First-principles data

Q: What does r²SCAN give for Ba3Ge5 (Cmcm)?
A: The C11 is 69.7 GPa, the C12 is 23.1 GPa, the C13 is 21.6 GPa, the C22 is 64.3 GPa, the C23 is 21.5 GPa and the C33 is 86.6 GPa.